r2SCAN gives half-Heusler PbPdZr an e$_{33}$,max of 0.04 C/m2, a largest d$_{33}$ over all crystal orientations of 0.4 pC/N, a highest longitudinal piezoelectric g constant of 1.7 mV m/N, a maximum shear-mode piezoelectric charge coefficient of 0.6 pC/N, a hydrostatic piezoelectric coefficient d$_h$ of 0.0 pC/N and a largest squared coupling factor of the longitudinal thickness mode of 0.0 %. r2SCAN gives melilite-type BeCa$_2$O$_7$Si$_2$ an e$_{33}$,max of 0.43 C/m2, a largest d$_{33}$ over all crystal orientations of 4.1 pC/N, a highest longitudinal piezoelectric g constant of 53.7 mV m/N, a maximum shear-mode piezoelectric charge coefficient of 10.0 pC/N, a hydrostatic piezoelectric coefficient d$_h$ of 0.0 pC/N and a largest squared coupling factor of the longitudinal thickness mode of 1.2 %. r2SCAN gives Cr$_3$Mg$_2$O$_8$ (P6$_3$mc) an e$_{33}$,max of 0.36 C/m2, a largest d$_{33}$ over all crystal orientations of 3.0 pC/N, a maximum shear-mode piezoelectric charge coefficient of 5.9 pC/N, a hydrostatic piezoelectric coefficient d$_h$ of 0.6 pC/N, a minimum principal strain per unit electric field along the polar axis of -1.2 pC/N and a max. clamped-film piezoelectric constant e31,f of 0.45 C/m2.